First-principles data

Compound, Space group, Case, Theory, Remark, Surface energy [J m-2], measured
2H-AlN(10-10) surface, -, d_slab = 13.5 Å, vdW-DF-cx, doubtful: it includes the strain energy of another functional's geometry, 2.7, -
C3Si(11-20) surface, "R3m, rhombohedral", d_slab = 4.3 Å, PW91, doubtful: it includes the strain energy of another functional's geometry, 1.9, -
Co3Si, P63/mmc, "(0001) surface, 3.9 Å film", DFT-PBE, doubtful: it includes the strain energy of another functional's geometry, 2.3, -
SnSi4C3Ge2(11-20) surface, "R3m, rhombohedral", d_slab = 5.3 Å, DFT-r2SCAN, doubtful: it includes the strain energy of another functional's geometry, 1.0, -
Sc2Y(11-20) surface, "R-3m, rhombohedral", d_slab = 6.7 Å, DFT-PBEsol, -, 1.2, -
CoAg(11-20) surface, "R-3m, rhombohedral", d_slab = 6.8 Å, MACE-MPA-0 (machine-learned potential), -, 1.0, -
Zr3N2(0001) surface, "R-3c, rhombohedral", d_slab = 7.8 Å, PET-MAD-S 1.6 (machine-learned potential), -, 2.6, -
ThCr2Si2-type BaPd2As2(100) surface, -, d_slab = 4.5 Å, SevenNet-l3i5 (machine-learned potential), -, 0.4, -
AuAlGa(110) surface, "F-43m, cubic", d_slab = 6.4 Å, WC, doubtful: it includes the strain energy of another functional's geometry, 1.1, -
B1 InN(110) surface, -, d_slab = 6.6 Å, DFT-r2SCAN, -, 1.8, -
Cs2PtCl3I3, R3m, "(11-20) surface, 12.1 Å film", DFT-PBE, -, 0.1, -
bcc In(111) surface, -, d_slab = 14.3 Å, PET-OMAD-S (machine-learned potential), -, 0.5, In (I4/mmm): mean surface energy = 0.63 J/m² (generally measured just below the melting point)
LiBeAs(100) surface, "P4/nmm, tetragonal", d_slab = 5.6 Å, r²SCAN+D3(BJ), doubtful: it includes the strain energy of another functional's geometry, 0.9, -
Sr2ZrTiO6(100) surface, "I4/m, tetragonal", d_slab = 11.2 Å, DFT-PBE, doubtful: it includes the strain energy of another functional's geometry, 1.0, -
CoNiGeSi, Pmn21, "(010) surface, 5.3 Å film", MACE-MPA-0 (machine-learned potential), -, 1.6, -
PbCdSeTe(11-20) surface, "R3m, rhombohedral", d_slab = 6.4 Å, DFT-PBEsol, -, 0.3, -
MgZn2O3, Imm2, "(010) surface, 9.7 Å film", DFT-PBEsol, -, 1.1, -
FeCo2Zn(110) surface, "P4/mmm, tetragonal", d_slab = 6.1 Å, DFT-PBE, -, 2.0, -
WN(10-10) surface, "P6_3/mmc, hexagonal", d_slab = 4.9 Å, MACE-MPA-0 (machine-learned potential), -, 1.0, -
zinc blende CdTe(110) surface, "F-43m, cubic", d_slab = 11.4 Å, Stillinger-Weber (force field), -, 0.6, -
9R-ZnS, R3m, "(11-20) surface, 3.7 Å film", DFT-PBE, -, 0.4, -
CdHgZnSe3, P3m1, "(11-20) surface, 10.5 Å film", DFT-r2SCAN, doubtful: it includes the strain energy of another functional's geometry, 0.3, -
MgS2(11-20) surface, "R-3m, rhombohedral", d_slab = 4.0 Å, r²SCAN+D4, doubtful: it includes the strain energy of another functional's geometry, 0.6, -
CrFeCoSi(110) surface, "F-43m, cubic", d_slab = 6.0 Å, PET-OMat-S (machine-learned potential), -, 2.1, -